Computed values

DFT-r2SCAN predicts that the tin 3d core state in Ru₃Sn₇ (Im3̄m, cubic) (reference: white tin, in space group 141) has a binding energy relative to the Fermi level of 484.69 eV, a core-level shift of -0.21 eV, a core-level shift excluding final-state screening of -0.40 eV and a core-hole screening contribution to the binding energy shift of 0.19 eV.
DFT-HSE06 gives the yttrium 3d5/2 core state in Chevrel-phase Mo₆S₈Y a binding energy relative to the Fermi level of 156.63 eV.
DFT-r2SCAN predicts that the tellurium 3d core state in Pt₂Te₃ (R3̄m, rhombohedral) (reference: NiTe2, in space group 164) has a binding energy relative to the Fermi level of 573.00 eV, a core-level shift of 0.38 eV, a core-level shift excluding final-state screening of 0.21 eV and a core-hole screening contribution to the binding energy shift of 0.17 eV.
DFT-r2SCAN predicts that the nickel 2p core state in L12 CuNi₃ (reference: NiAl, in space group 221) has a binding energy relative to the Fermi level of 851.97 eV, a core-level shift of -0.83 eV, a core-level shift excluding final-state screening of -0.25 eV and a core-hole screening contribution to the binding energy shift of -0.58 eV.
DFT-r2SCAN gives the titanium 2p core state in B19 PtTi (reference: titanium, in space group 194) a binding energy relative to the Fermi level of 453.69 eV, a core-level shift of -0.11 eV, a core-level shift excluding final-state screening of 0.49 eV and a core-hole screening contribution to the binding energy shift of -0.61 eV.
DFT-HSE06 predicts that the bismuth 4f7/2 core state in Bi₂Ir₂O₇ pyrochlore has a binding energy relative to the Fermi level of 156.45 eV.
DFT-r2SCAN predicts that the tantalum 4f core state in La₃N₆Ta₂ (I4/mmm, tetragonal) (reference: tantalum, in space group 229) has a binding energy relative to the Fermi level of 23.86 eV, a core-level shift of 2.26 eV, a core-level shift excluding final-state screening of 1.72 eV and a core-hole screening contribution to the binding energy shift of 0.54 eV.
DFT-HSE06 predicts that the rhodium 3d5/2 core state in Nb₃Rh (Pm3̄n, cubic) has a binding energy relative to the Fermi level of 305.79 eV.
DFT-r2SCAN gives the nickel 2p core state in ordered NiGe₀.₅Si₀.₅ (P2₁/m, monoclinic) (reference: NiAl, in space group 221) a binding energy relative to the Fermi level of 853.33 eV, a core-level shift of 0.53 eV, a core-level shift excluding final-state screening of 0.53 eV and a core-hole screening contribution to the binding energy shift of 0.00 eV.
DFT-r2SCAN gives the niobium 3d core state in sigma-phase AlNb₂ (reference: niobium, in space group 229) a binding energy relative to the Fermi level of 202.63 eV, a core-level shift of 0.33 eV, a core-level shift excluding final-state screening of 0.33 eV and a core-hole screening contribution to the binding energy shift of 0.00 eV.
DFT-r2SCAN predicts that the niobium 3d core state in ordered Hf₀.₂₅Zr₀.₇₅Nb₂ (R3m, rhombohedral) (reference: niobium, in space group 229) has a binding energy relative to the Fermi level of 202.06 eV, a core-level shift of -0.24 eV, a core-level shift excluding final-state screening of -0.23 eV and a core-hole screening contribution to the binding energy shift of -0.01 eV.
DFT-HSE06 gives the tellurium 3d5/2 core state in PtTe (R3̄m, rhombohedral) a binding energy relative to the Fermi level of 569.79 eV.